DFT results

According to RPBE//r²SCAN+rVV10, the removal of one surface atom as SrBr2(g) on restructured, hydroxylated tetragonal-phase SrTiO3(001) slab, SrO-terminated, with OH bridging pairs of Sr and lattice OH, 5.0 OH per square nanometre swapped for Br (periodic surface cell, 1.21 nm² in area) (remark: not checked against measurements; a rebuilt layer, which a real surface needn't reach; an upper bound) has a lowest-energy removal cost among the sites examined, any ligands taken off the surface of 2.24 eV.